Calculated properties

Task: estimate the rev-vdW-DF2//r2SCAN+rVV10 result for H$_{2}$O$_{2}$ adsorbed on non-crystalline SiO$_{2}$ after drying, with strained, exposed Si atoms and 1.4 free OH per square nanometre (coverage 0.69 per nm², intact) (remark: the same calculation in r2SCAN+rVV10 missed its lab check; one small patch, and a learned potential made the glass; the surface is metastable, as it has a lower form).
Answer: adsorption energy (negative if bound) -0.98 eV